TiW2Mo4Al in R-3m
functional: DFT-HSE06
density of states within about 0.4 eV of the Fermi level: 0.651 states/eV per atom

La3Cu in Imm2, neutral La-on-Cu antisite, 36-atom cell
functional: HSE12s
density of states within about 0.4 eV of the Fermi level: 0.934 states/eV per atom

Mo3ReS7Te in Pm, neutral S-site vacancy (V_S) (site 2 of 7), calculated in a cell of 24 atoms
functional: DFT-r2SCAN
density of states within about 0.4 eV of the Fermi level: 0.344 states/eV per atom
spin polarisation near the Fermi level: 8.76 %
net spin moment of the cell: 0.864 μB
largest spin moment on one atom: 0.286 μB

YInSn in P3m1, (11-20)-oriented surface, slab thickness = 9.1 Å
functional: DFT-PBEsol
remark: doubtful
density of states within about 0.2 eV of the Fermi level: 0.281 states/eV per atom

BeZnSe2 in Pmc21
functional: HSE06+BSE
refractive index at 589 nm with excitons: 2.705

Pt2CuAl2 in P4/mbm, Ir incorporated on the Pt sublattice (Ir_Pt), 1 out of 12
functional: SOGGA
density of states within about 0.4 eV of the Fermi level: 0.242 states/eV per atom

ScPtIn2 in I4/mmm, (100)-oriented surface, slab thickness = 4.5 Å
functional: DFT-PBEsol
calculated band gap: 0.0 eV

rhombohedral BaBiO3 in R-3
functional: DFT-HSE06
calculated widest gap near the Fermi level: 1.026 eV
calculated gap between filled and empty levels: 1.026 eV

Cu2Al2S3Se in C2, Mn incorporated on the Cu sublattice (Mn_Cu), 1 out of 8
functional: r²SCAN+rVV10
substitution energy: 0.7 eV

Zr2AgIn in P4/mmm, neutral Zr-site vacancy (V_Zr), 32-atom supercell, elemental reference states
functional: mBEEF
remark: doubtful: it includes the strain energy of another functional's geometry
formation energy: 1.9 eV

AgAl6 in R-3m, Pb substituting for Ag, 1 in 4
functional: DFT-r2SCAN
lattice constant a: 2.876 Å
lattice constant c: 48.87 Å
mean distance from the doped site to its 12 nearest neighbours: 2.953 Å
change in volume per atom: 3.395 %

Mg5Pt6Al in Immm, Ni incorporated on the Pt sublattice (Ni_Pt) (13-fold site), 1 out of 12
functional: DFT (LDA)
density of states within about 0.4 eV of the Fermi level: 0.249 states/eV per atom